First-principles data

- monoclinic Ba2GdCl7 (P2_1/c, no. 14): r2SCAN+rVV10 and HSE06 electronic permittivity 3.13, ionic permittivity 5.75, refractive index 1.77, birefringence 0.022, reflectance below the gap 0.077, electronic polarisability 27.5 Å³ per formula unit
- DyNiBi (F-43m): hybrid DFT (HSE06) electronic permittivity 17.7, refractive index 4.21, birefringence 0.000, reflectance below the gap 0.380, electronic polarisability 13.4 Å³ per formula unit
- Er2Cu(SO4)2(TeO3)2 (P-1): hybrid DFT (HSE06) electronic permittivity 3.32, refractive index 1.82, birefringence 0.117, reflectance below the gap 0.085, electronic polarisability 28.6 Å³ per formula unit
- orthorhombic BaAg2HfSe4 (I222, no. 23): hybrid DFT (HSE06) electronic permittivity 6.42, refractive index 2.53, birefringence 0.108, reflectance below the gap 0.188, electronic polarisability 34.0 Å³ per formula unit
- tetragonal Ag2MgGeO4 (I-4, no. 82): DFT (r2SCAN) electronic permittivity 4.13, ionic permittivity 5.59, refractive index 2.03, birefringence 0.048, reflectance below the gap 0.116, electronic polarisability 13.4 Å³ per formula unit
- monoclinic BaSnSiSe4 (P2_1/m, no. 11): hybrid DFT (HSE06) electronic permittivity 6.66, refractive index 2.58, birefringence 0.126, reflectance below the gap 0.195, electronic polarisability 31.2 Å³ per formula unit
- tetragonal lanthanum copper oxysulfide (LaCuOS) (P4/nmm, no. 129): hybrid DFT (HSE06) electronic permittivity 5.99, refractive index 2.45, birefringence 0.164, reflectance below the gap 0.176, electronic polarisability 10.1 Å³ per formula unit
- Ruddlesden-Popper strontium orthostannate (I4/mmm, no. 139): DFT (r2SCAN) electronic permittivity 3.63, ionic permittivity 19.0, refractive index 1.91, birefringence 0.022, reflectance below the gap 0.097, electronic polarisability 11.6 Å³ per formula unit
- In3PO4 (P63): hybrid DFT (HSE06) electronic permittivity 6.40, refractive index 2.53, birefringence 0.441, reflectance below the gap 0.188, electronic polarisability 22.3 Å³ per formula unit
- Sr2GaIrO6 (C2/m): hybrid DFT (HSE06) electronic permittivity 5.63, refractive index 2.37, birefringence 0.025, reflectance below the gap 0.166, electronic polarisability 17.3 Å³ per formula unit
- RbSrCl3 (Pnma): hybrid DFT (HSE06) electronic permittivity 2.43, refractive index 1.56, birefringence 0.007, reflectance below the gap 0.048, electronic polarisability 12.5 Å³ per formula unit
- MnTi2S6 (C2/m): hybrid DFT (HSE06) electronic permittivity 12.3, refractive index 3.51, birefringence 1.707, reflectance below the gap 0.310, electronic polarisability 33.0 Å³ per formula unit
- monoclinic Ba2Cu(PO4)2 (C2/m, no. 12): hybrid DFT (HSE06) electronic permittivity 2.67, refractive index 1.63, birefringence 0.065, reflectance below the gap 0.058, electronic polarisability 17.8 Å³ per formula unit
- monoclinic Sc2Zr2O7 (C2/m, no. 12): hybrid DFT (HSE06) electronic permittivity 3.60, refractive index 1.90, birefringence 0.057, reflectance below the gap 0.096, electronic polarisability 17.9 Å³ per formula unit
- monoclinic Mg2ZrTiN4 (P2/m, no. 10): DFT (r2SCAN) (remark: has imaginary modes) electronic permittivity 8.94, refractive index 2.99, birefringence 0.605, reflectance below the gap 0.249, electronic polarisability 14.8 Å³ per formula unit, highest polar longitudinal frequency 693 cm-1
- cubic Ba2GaNbO6 (Fm-3m, no. 225): hybrid DFT (HSE06) electronic permittivity 4.48, refractive index 2.12, birefringence 0.000, reflectance below the gap 0.128, electronic polarisability 16.8 Å³ per formula unit
- tetragonal Ba4CaF10 (I4/m, no. 87): DFT (r2SCAN) electronic permittivity 2.27, ionic permittivity 5.88, refractive index 1.51, birefringence 0.001, reflectance below the gap 0.041, electronic polarisability 19.6 Å³ per formula unit
- bixbyite-type samaria: hybrid DFT (HSE06) electronic permittivity 3.68, refractive index 1.92, birefringence 0.000, reflectance below the gap 0.099, electronic polarisability 9.21 Å³ per formula unit
- orthorhombic Mg3Co2O7 (Cmc2_1, no. 36): r2SCAN+U and HSE06 electronic permittivity 7.48, ionic permittivity 9.00, refractive index 2.74, birefringence 0.299, reflectance below the gap 0.216, electronic polarisability 17.9 Å³ per formula unit
- SrTi(PO4)2 (C2/m): DFT (r2SCAN) electronic permittivity 3.34, refractive index 1.83, birefringence 0.098, reflectance below the gap 0.086, electronic polarisability 16.2 Å³ per formula unit, highest polar longitudinal frequency 1199 cm-1
- LiFeSiO4 (Pc): r2SCAN+U and HSE06 electronic permittivity 2.98, ionic permittivity 3.04, refractive index 1.73, birefringence 0.180, reflectance below the gap 0.071, electronic polarisability 7.87 Å³ per formula unit
- orthorhombic NaAlP2S6 (Fdd2, no. 43): DFT (r2SCAN) electronic permittivity 4.25, ionic permittivity 2.73, refractive index 2.06, birefringence 0.309, reflectance below the gap 0.120, electronic polarisability 29.2 Å³ per formula unit
- Cu2HgSiSe2S2 (C2): hybrid DFT (HSE06) electronic permittivity 7.62, refractive index 2.76, birefringence 0.113, reflectance below the gap 0.219, electronic polarisability 27.3 Å³ per formula unit
- RbMoO(PO4)Cl (P4/nmm): hybrid DFT (HSE06) electronic permittivity 2.82, refractive index 1.68, birefringence 0.064, reflectance below the gap 0.064, electronic polarisability 14.3 Å³ per formula unit